DFT results

| crystal | symmetry | case | functional | result |
|---|---|---|---|---|
| Ga2Ca2O5 | Ima2, #46 | conduction-band electrons | HSE06 + SOC | 300 K Seebeck coefficient when doped to 1e+18 carriers per cubic centimeter -353 μV K⁻¹; 300 K Seebeck coefficient when doped to 1e+19 carriers per cubic centimeter -168 μV K⁻¹; 300 K Seebeck coefficient when doped to 1e+20 carriers per cubic centimeter -47 μV K⁻¹ |
| CuLaTeS | P21/c, #14 | conduction-band electrons | HSE06 + SOC | 300 K Seebeck coefficient when doped to 1e+18 carriers per cubic centimeter -417 μV K⁻¹; 300 K Seebeck coefficient when doped to 1e+19 carriers per cubic centimeter -226 μV K⁻¹; 300 K Seebeck coefficient when doped to 1e+20 carriers per cubic centimeter -78 μV K⁻¹; 300 K Seebeck coefficient when doped to 1e+21 carriers per cubic centimeter -19 μV K⁻¹ |